DFT results

formula, system, theory, remark, "molecular E_ads, negative for exothermic adsorption [eV]"
amorphous Al2O3 with 7.2 OH per 100 Å² of surface, "Mo(CO)6 adsorbed on a full inhibitor layer of acetic acid (bound by AcOH + OH* → C2H3O2* + H2O; 5.4 per nm²), 1.11 nm² periodic slab model", optB88-vdW//r²SCAN+rVV10, not checked against measurements; one patch of a glass that a learned potential made; the reference layer relaxed to a lower form; the slab has a lower form, -0.69
"Mo(110)-(2×1)-O (0.5 ML, threefold hollow sites)", "aniline adsorbed, 1.12 nm² periodic slab model", r²SCAN+rVV10, not checked against measurements, -1.38
bare (100) face of TiN, "bis(cyclopentadienyl)dihydridomolybdenum adsorbed on a full inhibitor layer of aniline (bound by aniline → C6H6N* + ½ H2; 4.5 per nm²), 1.78 nm² periodic slab model", optB88-vdW//r²SCAN+rVV10, not checked against measurements; its electronic state is in doubt, -0.65
clean tungsten (110) surface, "isopropoxodimethylaluminium adsorbed on a full inhibitor layer of acetylacetone (enol) (bound by Hacac → C5H7O2* + ½ H2; 2.7 per nm²), less one molecule per cell,, 1.48 nm² periodic slab model", r²SCAN+rVV10, not checked against measurements, -2.54
a-WO3 surface (4.1 OH nm⁻²) representing the native oxide of tungsten, "butanethiol adsorbed, 1.46 nm² periodic slab model", ωB97M-V//r²SCAN+rVV10, not checked against measurements; one patch of a glass that a learned potential made, -0.85
"AlN(0001) with every outermost Al atom capped, 75% by NH2 and 25% by NH3", "trimethoxy(propyl)silane adsorbed, 1.00 nm² periodic slab model", HSE06-D3(BJ)//r²SCAN+rVV10, not checked against measurements; the polar slab has an unscreened field, -0.80
clean C54-TiSi2(001) surface, "aniline adsorbed, 1.57 nm² periodic slab model", RPBE//r²SCAN+rVV10, not checked against measurements; includes a rearrangement of the surface; the slab has a lower form, -0.14
"model of the native oxide film on cobalt, wurtzite CoO(0001) with bridging OH at a surface density of 5.7 nm⁻²", "HfCl4 adsorbed on a full inhibitor layer of aniline (bound by aniline + OH* → C6H6N* + H2O; 3.6 per nm²), less one molecule per cell,, 1.40 nm² periodic slab model", rev-vdW-DF2//r²SCAN+rVV10, not checked against measurements; includes a rearrangement of the surface; this method nearly closes the oxide's gap, -2.37
bare Ru(0001), "MoO2Cl2 adsorbed on a full inhibitor layer of acetylacetone (enol) (bound by Hacac → C5H7O2* + ½ H2; 2.5 per nm²), less one molecule per cell,, 1.57 nm² cell", optB88-vdW//r²SCAN+rVV10, not checked against measurements, -2.24
amorphous SiO2 with 4.1 OH per 100 Å² of surface, "tetrakis(dimethylamido)hafnium adsorbed on a full inhibitor layer of tris(dimethylamino)(methyl)silane (bound by SiMe(NMe2)3 + H* → SiC5H15N2* + C2H7N; 1.4 per nm²), 1.45 nm² periodic slab model", optB88-vdW//r²SCAN+rVV10, not checked against measurements; one patch of a glass that a learned potential made; the slab has a lower form, -1.23
"amorphous Si3N4 with 4.3 NH2 and 4.3 NH per nm², carrying the product of Ru(dmbd)(CO)3 → Ru(dmbd)(CO)2* + CO", "H2 adsorbed, 1.16 nm² cell", ωB97M-V//r²SCAN+rVV10, not checked against measurements; one patch of a glass that a learned potential made; the slab has a lower form, -0.10
amorphous Ta2O5 with 4.7 OH per 100 Å² of surface, "bis(2,4-dimethylpentadienyl)ruthenium adsorbed, 1.27 nm² periodic slab model", optB88-vdW//r²SCAN+rVV10, not checked against measurements; one patch of a glass that a learned potential made; the slab has a lower form, -1.50
"amorphous MoO3 surface bearing 4.1 OH groups per square nanometer, a model of the native oxide on Mo metal", "MoO2Cl2 adsorbed on a full inhibitor layer of butylphosphonic acid (bound by BuPO3H2 + OH* → PC4H10O3* + H2O; 3.4 per nm²), 1.46 nm² periodic slab model", optB88-vdW//r²SCAN+rVV10, not checked against measurements; one patch of a glass that a learned potential made, -0.73
amorphous HfO2 with 6.7 OH per nm², "(3-aminopropyl)triethoxysilane adsorbed, 1.19 nm² cell", rev-vdW-DF2//r²SCAN+rVV10, not checked against measurements; one patch of a glass that a learned potential made, -1.78
"hydroxylated ZrO2(-111) in the monoclinic phase, with 4.5 bridging OH/nm²", "H2O adsorbed on a full inhibitor layer of aniline (bound by aniline + OH* → C6H6N* + H2O; 2.3 per nm²), 1.33 nm² periodic slab model", ωB97M-V//r²SCAN+rVV10, r2SCAN+rVV10 missed its lab check on layers' densities and losses, -0.96
"Si(100)-(2×1), with one H on each dimer atom", "trichloro(cyclopentadienyl)hafnium adsorbed, 1.18 nm² cell", ωB97M-V//r²SCAN+rVV10, not checked against measurements, -0.61
bare Co(0001), "H2O adsorbed on a full inhibitor layer of bis(dimethylamino)dimethylsilane (bound by SiMe2(NMe2)2 → SiC6H17N2* + ½ H2; 0.7 per nm²), 1.47 nm² cell", RPBE//r²SCAN+rVV10, r2SCAN+rVV10 missed its lab check on layers' densities and losses, 0.02
amorphous TiO2 with 4.1 OH per 100 Å² of surface, "bis(ethylcyclopentadienyl)ruthenium adsorbed on a full inhibitor layer of acetylacetone (enol) (bound by Hacac + OH* → C5H7O2* + H2O; 2.0 per nm²), less one molecule per cell,, 1.46 nm² periodic slab model", r²SCAN+rVV10, not checked against measurements; one patch of a glass that a learned potential made, -0.98